[r2SCAN on HSE06 geometries] β-Ga2O3, substitutional Fe on the Ga site (Fe_Ga), q = +1, S = 2, 6-coordinate Ga site, mean Ga–O distance 2.00 Å, near-C1 symmetry (remark: the ground state is unsure): total spin population on the Fe atoms = 3.44 electrons, total spin population on the Ga atoms = 0.04 electrons, total spin population on the O atoms = 0.51 electrons
[PBEsol on HSE06 geometries] zincblende Si0.5Ge0.5 (F-43m, No. 216), interstitial Fe (Fe_i), an ordered alloy, charge 0, spin 1, about Td symmetry: total spin population on the Fe atoms = 1.96 electrons, total spin population on the Ge atoms = -0.09 electrons, total spin population on the Si atoms = 0.14 electrons
[r2SCAN on HSE06 geometries] Si, interstitial Fe (Fe_i), q = +1, S = 3/2, approximately C_3v symmetry: total spin population on the Fe atoms = 2.56 electrons, total spin population on the Si atoms = 0.44 electrons
[HSE06] InGaZnO4 (P2/m), Fe on Ga's site, Ga and Zn ordered in rows, charge 0, spin 5/2, about Cs symmetry: total spin population on the Fe atoms = 4.25 electrons, total spin population on the Ga atoms = 0.01 electrons, total spin population on the In atoms = 0.01 electrons, total spin population on the O atoms = 0.70 electrons, total spin population on the Zn atoms = 0.03 electrons
[HSE06] Si2N2O (Cmc2_1, No. 36), substitutional Fe on the Si site (Fe_Si), -2 charge state, S = 2, near-C1 symmetry: total spin population on the Fe atoms = 3.62 electrons, total spin population on the N atoms = 0.21 electrons, total spin population on the O atoms = 0.10 electrons, total spin population on the Si atoms = 0.07 electrons
[DD-PBE0 on HSE06 geometries] GaN, substitutional Fe on the Ga site (Fe_Ga), q = 0, S = 5/2, approximately C_3v symmetry: total spin population on the Fe atoms = 4.07 electrons, total spin population on the Ga atoms = 0.12 electrons, total spin population on the N atoms = 0.81 electrons
[PBEsol on HSE06 geometries] rutile SnO2, substitutional Fe on the Sn site (Fe_Sn), charge -1, spin 5/2, about D2h symmetry: total spin population on the Fe atoms = 4.07 electrons, total spin population on the O atoms = 0.87 electrons, total spin population on the Sn atoms = 0.06 electrons
[r2SCAN on HSE06 geometries] monoclinic ZrO2, substitutional Fe on the Zr site (Fe_Zr), +2 charge state, S = 3, near-C1 symmetry: total spin population on the Fe atoms = 3.42 electrons, total spin population on the O atoms = 2.61 electrons, total spin population on the Zr atoms = -0.03 electrons
[DD-PBE0 on HSE06 geometries] β-Si3N4 (P6_3/m, No. 176), substitutional Fe on the Si site (Fe_Si), net charge -1, electron spin 5/2, roughly Cs local symmetry: total spin population on the Fe atoms = 4.10 electrons, total spin population on the N atoms = 0.77 electrons, total spin population on the Si atoms = 0.13 electrons
[DD-PBE0 on HSE06 geometries] monoclinic HfO2 (P21/c), interstitial Fe, charge +3, spin 3/2, about Ci symmetry: total spin population on the Fe atoms = 2.77 electrons, total spin population on the Hf atoms = 0.00 electrons, total spin population on the O atoms = 0.23 electrons
[DD-PBE0 on HSE06 geometries] anatase (TiO2), substitutional Fe on the Ti site (Fe_Ti), q = +1, S = 3/2, near-D2d symmetry (remark: a lower, rearranged state exists): total spin population on the Fe atoms = 2.65 electrons, total spin population on the O atoms = 0.31 electrons, total spin population on the Ti atoms = 0.04 electrons